{"compound": "HgSbAsO6", "space_group": "P312", "method": "DFT (r2SCAN)", "harmonic average of the effective mass of holes over crystal directions [m₀]": 0.956, "ΔH_mix relative to HgAs₂O₆ (P3̄1m) and HgSb₂O₆ (P3̄1m) [meV/atom]": 15.47}
{"compound": "cesium peroxide (CsO)", "space_group": "Immm", "method": "DFT-PBEsol", "harmonic average of the effective mass of holes over crystal directions [m₀]": 1.509}
{"compound": "CaPbMg₄S₆O₂₄", "space_group": "P3̄", "method": "DFT (LDA)", "harmonic average of the effective mass of holes over crystal directions [m₀]": 4.517}
{"compound": "K₃RbH₄", "space_group": "Pm3̄m", "method": "DFT-PBEsol", "harmonic average of the effective mass of holes over crystal directions [m₀]": 0.954, "Voigt–Reuss–Hill shear modulus [GPa]": 10.53, "VRH Young's modulus [GPa]": 25.34, "highest zone-center phonon frequency of the computed cell [cm⁻¹]": 656.9, "ΔH_mix relative to RbH (Fm3̄m) and KH (Fm3̄m) [meV/atom]": 6.537, "Voigt-Reuss-Hill Poisson ratio ν_VRH": 0.203}
{"compound": "Si₃As₃N", "space_group": "P6₃/m", "method": "DFT-PBEsol", "remark": "doubtful: the gap is so narrow that the bands may be inverted", "harmonic average of the effective mass of holes over crystal directions [m₀]": 0.287}
{"compound": "Sn4S3O5", "space_group": "P1", "method": "DFT-PBE", "remark": "doubtful: the gap is so narrow that the bands may be inverted", "harmonic average of the effective mass of holes over crystal directions [m₀]": 2.368}
{"compound": "Sn₂Ge₆S₃Se₅", "system": "two-dimensional structure", "method": "DFT (r2SCAN)", "remark": "doubtful: it relaxed to a cell whose proportions differ from the given one's by over 8%", "harmonic average of the effective mass of holes over crystal directions [m₀]": 0.787}
{"compound": "monoclinic GeP", "space_group": "C2/m", "system": "sheet, 1 layer", "method": "r2SCAN+D3(BJ)", "harmonic average of the effective mass of holes over crystal directions [m₀]": 1.387}
{"compound": "W₃MoS₈", "space_group": "Imm2", "method": "PBE+D3(BJ)", "harmonic average of the effective mass of holes over crystal directions [m₀]": 0.659}
{"compound": "InGa₃Se₄", "space_group": "Cm", "system": "two-dimensional structure, thickness of 2 layers", "method": "DFT (LDA)", "harmonic average of the effective mass of holes over crystal directions [m₀]": 1.755}
{"compound": "Zn₁₀S₆TeSe₃", "space_group": "P1", "method": "DFT (r2SCAN)", "harmonic average of the effective mass of holes over crystal directions [m₀]": 0.390}
{"compound": "ZrSnS₄", "space_group": "P2/m", "method": "r2SCAN+rVV10", "remark": "doubtful: the gap is so narrow that the bands may be inverted", "harmonic average of the effective mass of holes over crystal directions [m₀]": 0.632}
{"compound": "Bi4Se4IBr3", "space_group": "Pm", "method": "rev-vdW-DF2", "harmonic average of the effective mass of holes over crystal directions [m₀]": 0.757}
{"compound": "Ge₂SSe", "space_group": "Pm", "method": "GLLB-SC", "harmonic average of the effective mass of holes over crystal directions [m₀]": 0.488}
{"compound": "antimony sulfide (Sb₂S₃)", "space_group": "R3̄m", "system": "two-dimensional structure, 1-layer slab", "method": "rev-vdW-DF2", "harmonic average of the effective mass of holes over crystal directions [m₀]": 0.771}
{"compound": "24H-CdI2", "space_group": "P3m1", "system": "sheet, 1 layer", "method": "r2SCAN+D3(BJ)", "harmonic average of the effective mass of holes over crystal directions [m₀]": 0.762}
{"compound": "Te₃SeO₁₂", "space_group": "P1̄", "method": "DFT-PBE", "remark": "doubtful", "harmonic average of the effective mass of holes over crystal directions [m₀]": 5.686}
{"compound": "InGaO₃", "space_group": "R3c", "method": "DFT (LDA)", "harmonic average of the effective mass of holes over crystal directions [m₀]": 1.573}
{"compound": "HfGeSi₄N₈", "space_group": "Pm", "method": "GFN1-xTB (tight binding)", "remark": "doubtful", "harmonic average of the effective mass of holes over crystal directions [m₀]": 1.617}
{"compound": "MgCdIn₄O₈", "space_group": "F4̄3m", "method": "DFT (r2SCAN)", "remark": "doubtful", "harmonic average of the effective mass of holes over crystal directions [m₀]": 8.583}
{"compound": "zirconium nitride bromide (ZrNBr)", "space_group": "Pmmn", "method": "DFT (LDA)", "harmonic average of the effective mass of holes over crystal directions [m₀]": 0.630}
{"compound": "W4Se7S", "space_group": "R3m", "system": "sheet, 2 layers", "method": "DFT (LDA)", "harmonic average of the effective mass of holes over crystal directions [m₀]": 1.163}
{"compound": "Y₂ScInF₁₂", "space_group": "I4̄2m", "method": "DFT (r2SCAN)", "remark": "doubtful", "harmonic average of the effective mass of holes over crystal directions [m₀]": 3.832}
{"compound": "SnTiO₄", "space_group": "P312", "method": "DFT (r2SCAN)", "remark": "doubtful", "harmonic average of the effective mass of holes over crystal directions [m₀]": 4.308}
{"compound": "HfZrSe₄", "space_group": "C2/m", "method": "optB88-vdW", "harmonic average of the effective mass of holes over crystal directions [m₀]": 0.305}
{"compound": "Sr₂ScVO₆", "space_group": "I4/m", "method": "DFT (LDA)", "remark": "doubtful", "harmonic average of the effective mass of holes over crystal directions [m₀]": 1.659}
{"compound": "Cu₂GaBSe₄", "space_group": "I4̄", "method": "DFT-PBEsol", "harmonic average of the effective mass of holes over crystal directions [m₀]": 0.338, "Voigt–Reuss–Hill shear modulus [GPa]": 37.88, "VRH Young's modulus [GPa]": 98.83, "C11 [GPa]": 117.8, "C12 [GPa]": 66.06}
{"compound": "K4SeTe", "space_group": "R-3m", "method": "DFT-PBE", "remark": "doubtful", "harmonic average of the effective mass of holes over crystal directions [m₀]": 3.035}
{"compound": "Cd5STe4", "space_group": "Cm", "method": "PW91", "harmonic average of the effective mass of holes over crystal directions [m₀]": 0.150}
{"compound": "YScInN3", "space_group": "P3m1", "method": "DFT-PBEsol", "remark": "doubtful", "harmonic average of the effective mass of holes over crystal directions [m₀]": 0.421}
{"compound": "Li4TaNb3O12", "space_group": "R3", "method": "DFT (LDA)", "harmonic average of the effective mass of holes over crystal directions [m₀]": 2.181}
{"compound": "BaSrZrTiO6", "space_group": "Pmm2", "method": "DFT-PBE", "remark": "doubtful", "harmonic average of the effective mass of holes over crystal directions [m₀]": 1.339}